Simulation summary

Within PBEsol, Hf4ZnSn intermetallic [P4/nmm, no. 129] (superlattice period 2 + 2) is found to have a calculated band gap of 0.0 eV.